[DFT-LDA] BaCu2O2 (I41/amd), Hf substituting for Cu, 1 in 12 (remark: doubtful: it includes the strain energy of another functional's geometry): substitution energy = 0.0 eV
[DFT (PBEsol)] SnZnCrSe4 (Imma, #74), Ga atom occupying a Sn lattice site (Ga_Sn), 1 out of 4: substitution energy = -0.6 eV
[DFT-LDA] CrB-type NiB, Al atom occupying a Ni lattice site (Al_Ni), 1 out of 12 (remark: doubtful: it includes the strain energy of another functional's geometry): substitution energy = 1.5 eV
[r2SCAN meta-GGA] β-Nb2C, Hf atom occupying a Nb lattice site (Hf_Nb), 1 out of 18: substitution energy = 0.0 eV